- rhombohedral CdMnAsCl (R3m), (101̄0) plane strained biaxially by +1%: DFT (PBE) (remark: not the ground state) strain perpendicular to the (101̄0) plane -1.184 %
- HgCdSTe (R3m), +0.75% biaxial strain in the (10-10) plane: DFT (PBEsol) strain perpendicular to the (101̄0) plane -0.864 %
- rhombohedral SnPbSe₂ (R3̄m), (101̄0) plane strained biaxially by -1.2%: DFT (PBEsol) strain perpendicular to the (101̄0) plane 1.129 %
- BaZrPI (R3m), -0.8% biaxial strain in the (10-10) plane: DFT (PBEsol) strain perpendicular to the (101̄0) plane 0.835 %
- Zr4C3N (R-3m), -0.8% biaxial strain in the (10-10) plane: DFT (PBE) strain perpendicular to the (101̄0) plane 0.410 %
- rhombohedral NaLiSb₂F₁₂ (R3̄m), (101̄0) plane strained biaxially by +0.8%: DFT (PBE) strain perpendicular to the (101̄0) plane -0.832 %
- rhombohedral Ag₅Ge₂ (R3̄m), (101̄0) plane strained biaxially by -0.5%: DFT (PBEsol) strain perpendicular to the (101̄0) plane 0.757 %
- rhombohedral Ti₂NbVN₄ (R3m), (101̄0) plane strained biaxially by -3%: DFT (PBEsol) strain perpendicular to the (101̄0) plane 2.623 %
- Ti4C3 (R-3m), +3% biaxial strain in the (10-10) plane: DFT (PBEsol) strain perpendicular to the (101̄0) plane -4.364 %
- trigonal AgCu₂Au (P3m1), (101̄0) plane strained biaxially by -1.2%: DFT (PBEsol) (remark: doubtful) strain perpendicular to the (101̄0) plane 1.517 %
- rhombohedral NaBiO₂ (R3̄m), (101̄0) plane strained biaxially by +3%: DFT (PBE) strain perpendicular to the (101̄0) plane -1.714 %
- rhombohedral Zr₅CN₄ (R3̄m), (101̄0) plane strained biaxially by -0.8%: DFT (PBEsol) strain perpendicular to the (101̄0) plane 0.604 %
- rhombohedral AlBNAs (R3m), (101̄0) plane strained biaxially by -2.25%: DFT (PBEsol) strain perpendicular to the (101̄0) plane 0.954 %
- rhombohedral CoAuSi₄ (R3̄m), (101̄0) plane strained biaxially by +0.8%: DFT (PBE) strain perpendicular to the (101̄0) plane -0.758 %
- 24R-SiC (R3m), +0.8% biaxial strain in the (10-10) plane: DFT (PBE) strain perpendicular to the (101̄0) plane -0.252 %
- CuPt-ordered In2AsSb (R3m), +1.5% biaxial strain in the (10-10) plane: DFT (PBEsol) strain perpendicular to the (101̄0) plane -1.173 %